Computed values

Formula	Symmetry	Method	Lightness (L*)	Redness (a*)	b* (CIELAB color)	Chroma C*
YCo$_{4}$In	F$\bar{4}$3m, #216	DFT-r2SCAN	80	-4	5	6